Simulation summary

Formula  Space group  Case  Functional  Remark  Result
a-SiO2 (4.1 OH/nm²)  -  tris(tert-butoxy)(hydroxy)silane adsorbed, 1.45 nm² cell, gas at 10 Pa  transition-state theory on HSE06-D3(BJ)//r2SCAN+rVV10  not checked against measurements; one patch of a glass that a learned potential made; the slab has a lower form  log10 of the equilibrium site occupancy (fraction of sites) by the intact molecule at 250 °C, neglecting reactions -0.8
near-interface Si dangling bond with one Si–Si and two Si–O back bonds in a stack of SiO2 on Si0.75Ge0.25(110) coherently strained to Si  -  1.4 Å into the amorphous SiO2 from interface 1  HSE06 hybrid DFT  one site in one model; this method missed its lab check  isotropic 29Si hyperfine splitting constant of the atom bearing the most spin density, in the 0 charge state -709.2 MHz
ferroelectric orthorhombic HfO2  -  Ni interstitial (Ni_i)  HSE06 hybrid DFT  a lower state may be missing; less sure for a partly filled d or f shell; a charge may not be stable; the carriers may be the host's own; the host's gap may be too narrow; this method missed its lab check  (4+/3+) defect level above the top of the valence band 0.28 eV; (4+/3+) defect level below the bottom of the conduction band 5.79 eV
ZnInGaO4  No. 160  Mg interstitial (Mg_i), ordered model, charge +2, no free-carrier scattering, 1e20 defects/cm³  HSE06 (partly with r2SCAN force constants) + T-matrix and Boltzmann transport  the same calculation in r2SCAN missed its lab check on dopants that give free carriers; the defect's scattering is probably a little low; the real, disordered material conducts heat much less well  average inverse relaxation time for phonon-defect scattering at 0.5 THz 0.021 ns⁻¹; average inverse relaxation time for phonon-defect scattering at 1 THz 0.32 ns⁻¹; average inverse relaxation time for phonon-defect scattering at 1.5 THz 1.9 ns⁻¹; average inverse relaxation time for phonon-defect scattering at 2 THz 7.8 ns⁻¹; average inverse relaxation time for phonon-defect scattering at 3 THz 99 ns⁻¹; average inverse relaxation time for phonon-defect scattering at 4 THz 140 ns⁻¹
free-standing (-111) slab of monoclinic (P21/c) Hf0.5Zr0.5O2 with 5 cation layers  -  Hf and Zr in alternate planes, with 2 × (O replaced by NH) on each face per 44 Å² cell  r2SCAN+rVV10  not checked against measurements  deviation of the cation interplanar spacing d_1,2 from its bulk value (planes indexed from the surface, averaged over the two film surfaces) -0.9 %; deviation of the cation interplanar spacing d_2,3 from its bulk value (planes indexed from the surface, averaged over the two film surfaces) 0.5 %
H2SO4-assisted Si-O hydrolysis step in aqueous etching of SiO2 (modeled by the Si(OSiH3)(OH)2-OSiH3 cluster)  -  3 further explicit waters, etchant at 1 mol/L, its parts already together, associative path  ωB97M-V/C-PCM//B3LYP-D4  this method missed its lab check  G_rel of the product complex (25 °C, reference: infinitely separated reactants) 43.6 kJ mol⁻¹
corundum (Al2O3)  -  C interstitial (C_i), net spin 0 μB at charge +2 and 1 μB at charge +1, in a metastable form at charge +2  HISS  the same atoms are lower as another defect; one charge is never the lowest (negative U); this method missed its lab check  (2+/+) defect level above the top of the valence band 4.69 eV; (2+/+) defect level below the bottom of the conduction band 4.75 eV
Sn + Ba system (two neutral atoms in free space)  -  lowest electronic state found, classical scattering by the repulsive part of the potential, by centre-of-mass energy  scalar-relativistic Hartree-Fock  not checked against measurements  σ_m at 100 eV 6.25 Å²; σ_m at 300 eV 3.85 Å²; σ_m at 1000 eV 2.15 Å²; σ_m at 3000 eV 1.14 Å²
Ag  No. 225  (111) cleavage through a layer of substitutional Ge on Ag sites, 3.42 Ge per nm² or 1 per 4 primitive cells of the plane, neutral cell, cut between atomic planes 2.37 Å apart  RPBE on rescaled r2SCAN geometries  not checked against measurements  relaxed work of separation W_sep (both surfaces combined) 1.036 J m⁻²
adsorbate-free Ru(0001)  -  surface Ru atom (bonded to 9 Ru, and to N of the adsorbate; 0.1 Å above the adsorbate-free surface's top heavy atom) beside reacted SiH2(NEt2)2 (split into C8H20N2Si (on Ru) and 2 × H (on Ru)), coverage 0.63 per nm²  RPBE ΔSCF on r2SCAN+rVV10 geometries  its lab check passed, but had no case like this; other products may be lower  Ru 3d5/2 XPS peak position on a Fermi-referenced binding-energy scale calibrated with one measured line 279.81 eV; ruthenium 3d5/2 core-electron binding energy shift (ΔCEBE) from the same level in the substrate -0.18 eV
otherwise H-covered Si(001)-2×1, with its top layer of Ge  -  band of the twist of BH2 bonded to two Ge (mixed with the wag of H bonded to B and Ge; one mode per cell) at the reacting site after the step B2H6(g) → BH3* + BH3(g) (at the two atoms of one dimer (bare Ge and bare Ge)), 2.4 nm² cell  rev-vdW-DF2  not checked against measurements; the product may have lower forms  IR intensity per cell from the dynamic dipole normal to the surface 0.0 km/mol
clean molybdenum (110) surface  -  reaction Mo(NMe2)4 → Mo(NMe2)3* + NMe2* (Mo(NMe2)4 = tetrakis(dimethylamido)molybdenum) at a full inhibitor layer of butanethiol (bound by BuSH → C4H9S* + ½ H2; 5.9 per nm²), less one molecule per cell,, 1.54 nm² cell  r2SCAN+rVV10  not checked against measurements; from a constrained structure, not a true saddle; its electronic state is in doubt  E_TS − E_IS, with the adsorbed state as initial state (IS) 6.13 eV
CHOH adsorbed on N-terminated ε-TaN(10-11)  -  -  rev-vdW-DF2  some starts fell apart, so it may be short-lived  Bader charge on the adsorbate (net) -0.87 e; adsorption-induced work function shift Δφ for a surface area of 1.12 nm² per adsorbate -0.05 eV; harmonic ν_max of the adsorbate 3504 cm-1
amorphous Si3N4 with 4.3 NH2 and 4.3 NH per nm²  -  reaction N-H* + Ru(EtCp)2 → N-Ru(EtCp)* + EtCpH (Ru(EtCp)2 = bis(ethylcyclopentadienyl)ruthenium) at a full inhibitor layer of CF3COOH (bound by CF3COOH + NH2* → C2O2F3* + NH3; 3.4 per nm²), 1.16 nm² cell, gas at 10 Pa  transition-state theory on optB88-vdW//r2SCAN+rVV10  not checked against measurements; its edge-sharing tetrahedra may be unusually reactive; one patch of a glass that a learned potential made; the slab has a lower form; with estimated vibrations  Arrhenius activation energy E_a with the adsorbed state as initial state, T = 250 °C 3.79 eV; log10 of the forward rate constant from the adsorbed state (s⁻¹) at 250 °C -23.6; common logarithm of the rate coefficient for the reverse process (per second) at 250 °C 2.6; log10 of the reaction probability per surface collision at 250 °C -33.7
aqueous cleavage of the Sn-O bond of Sn(OH)3-OIn(OH)2(H2O) (a cluster model of an oxide of In, Ga, Zn or Sn, such as IGZO or ITO) by H2O2 (keeping its O-O bond)  -  3 further explicit waters, etchant at 1 mol/L, a path on which the metal first binds the new group  ωB97M-V/SMD//B3LYP-D4  this method missed its lab check; the change with temperature is unreliable; the metal has fewer neighbors than in many solids, so may react far more easily than its film; the metal may hold too few waters; ωB97M-V's barriers on metals are below measured ones; forms with a further bridge, which can be much lower, were left out  ΔG‡ at 80 °C (maximum rise in G from the reactants or any prior minimum) 43.3 kJ mol⁻¹; log10 k (Eyring, per bond, k in s⁻¹, 80 °C, 1 M etchant) 6.5
zircon (ZrSiO4)  -  Au at the Si position (Au_Si)  r2SCAN meta-GGA  the spin is unsure  Au local moment for q = -2 (PAW sphere) 0.46 μB
amorphous In-Ga mixed oxide with a molar In-to-Ga ratio of 2:1  -  In atom (bonded to 6 O; 2.99 Å from the defect) at interstitial H (charge -1; as a hydroxyl; nearest metals Ga at 2.3 Å, In at 2.6 Å, Ga at 2.7 Å, In at 3.0 Å and Ga at 3.5 Å)  LAK on r2SCAN geometries  such values missed their lab check, which had only other elements; a learned potential made the glass; it may ionize in a larger cell; metals trap two of the electrons, and in HSE06 such forms are almost never as stable as charge +1; includes a lasting rearrangement of the glass  ¹¹⁵In quadrupolar coupling constant C_Q 224 MHz
CoAl  No. 221  self-supporting film (orientation (110), thickness 4.99 nm), 25 atomic layers, 300 K, current along [1-10]  r2SCAN on rescaled PBEsol geometries  not checked against measurements  ballistic-limit G/W 21.4 G₀/nm; ballistic electrical conductance divided by cross-section area 0.333 ×10¹⁵ S/m²; (G_bal/A)/(G_bal/A)_bulk 0.877; fraction of bulk conductivity at the same constant scattering time 0.739
a-Ga2O3  -  Ga atom (bonded to 4 O; to 5 O without the defect; 2.11 Å from the defect) at an O vacancy holding one H (charge +1; as H on metal; the missing O was bonded to 3 Ga; nearest metals Ga at 1.7 Å, Ga at 1.9 Å, Ga at 2.1 Å, Ga at 3.3 Å and Ga at 3.4 Å)  r2SCAN meta-GGA  not checked against measurements; a learned potential made the glass; without the cell's charged background, about 0.2 eV higher per unit of positive charge; with the core hole its sign may differ  initial-state Ga 1s core-level binding energy shift relative to the Ga average in the defect-free film 0.43 eV; Ga 1s binding energy shift without final-state effects, relative to the same atom in the absence of the defect 0.21 eV
BiF⁻ + O dissociation channel of electron attachment to an isolated BiOF molecule  -  -  B2GP-PLYP-D3(BJ)//ωB97X-D3(BJ)  not checked against measurements  thermochemical threshold E_th(0 K) 2.36 eV
amorphous In-Ga mixed oxide with a molar In-to-Ga ratio of 1:2  -  Ga atom (neighbours O at 1.88, 1.90, 1.94 and 2.13 Å; nearest metal In at 3.00 Å; 1.93 Å from the defect) at an O vacancy (charge +1; the missing O was bonded to 1 In and 2 Ga; nearest metals Ga at 1.5 Å, Ga at 1.9 Å, In at 2.4 Å, Ga at 3.5 Å and Ga at 3.5 Å)  HSE06 on r2SCAN geometries  not checked against measurements; a learned potential made the glass; this method's Ga and In couplings were 30 to 70% too small in two measured radicals; the isotropic part lacks core polarization; this form is never the stable one in HSE06  isotropic component of the ⁶⁹Ga hyperfine coupling tensor 489 MHz; smallest-magnitude principal component of the ⁶⁹Ga HFC tensor 457 MHz; intermediate-magnitude principal value of the ⁶⁹Ga hyperfine tensor 459 MHz; largest-magnitude ⁶⁹Ga A-tensor principal component 552 MHz
clean TiN(100)  -  reaction [C2H5O]* + Ru(EtCp)(dmpd) → dmpd* + [C2H5O]Ru(EtCp) (Ru(EtCp)(dmpd) = (2,4-dimethylpentadienyl)(ethylcyclopentadienyl)ruthenium) at a full inhibitor layer of ethanol (bound by EtOH → C2H5O* + ½ H2; 6.7 per nm²), 1.78 nm² cell, gas at 10 Pa  transition-state theory on optB88-vdW//r2SCAN+rVV10  not checked against measurements; from a constrained structure, not a true saddle; its electronic state is in doubt; with estimated vibrations  log10 of the forward rate constant from the adsorbed state (s⁻¹) at 250 °C -48.5
the reaction RhCp(CO)* → Rh(CO)* + (Cp)* on Rh(111)  -  -  rev-vdW-DF2  DFT didn't follow the whole path  d(Rh–C) at the transition state for the bond being cleaved 2.14 Å; magnitude of the TS imaginary frequency with the slab atoms held fixed 71 cm-1; net Bader charge of the adsorbate at the transition state -0.09 e; ΔE_ZPE‡ for the forward reaction 0.00 eV
4H-SiC  P63mc  O on C's site next to interstitial H, 4H polytype, charge -1, C1 symmetry, atom: the defect's O, with 2 Si as neighbours  r2SCAN meta-GGA  -  Einstein frequency along the stiffest axis (all other atoms fixed) 888 cm-1; Einstein wavenumber along the intermediate principal axis (all other atoms fixed) 359 cm-1; Einstein-oscillator wavenumber ν̃_E for one atom vibrating along its axis of smallest force constant in an otherwise rigid lattice 319 cm-1